Calculated properties

| Crystal | Space group | Method | dip position in the reflection spectrum [nm] | dip reflectance [%] |
|---|---|---|---|---|
| BaSrPd3P3 | Immm | r2SCAN | 510 | 34 |
| ScSe | P63/mmc | r2SCAN | 450 | 11 |